4H-CSi, C-C pair (C_{Si}–C_{Si}), 4H polytype, charge +1, spin 1/2, on the quasi-cubic site of Si and the quasi-cubic site of Si, about C1 symmetry, nucleus: Si with 4 C at 1.87 to 1.90 Å, 1.9 Å from the atom with the most spin | PBEsol on HSE06 geometries (remark: the isotropic part lacks core polarization) | ²⁹Si isotropic hyperfine coupling constant 25.3 MHz | A_dip(²⁹Si) (A∥ = A_iso + 2A_dip) 0.42 MHz